Calculations on F on N's site near the interface of Si3N4 on the polar faces of GaN (3.2 Å into the GaN from interface 1, the Ga face, (0001), of GaN against Si3N4) with HSE06 (remark: one site in one model; shallow levels aren't counted) yield a stable charge with the Fermi level at the VBM of GaN of 2 e and a stable charge with the Fermi level at the CBM of GaN of 0.00 e.
Calculations on an O vacancy with added 2 F near the interface of SiO2 on GaN(1-100) (0.7 Å into the amorphous SiO2 from interface 1) with r2SCAN (remark: one site in one model; shallow levels aren't counted) yield a stable charge with the Fermi level at the VBM of GaN of 1 e and a stable charge with the Fermi level at the CBM of GaN of 0.00 e.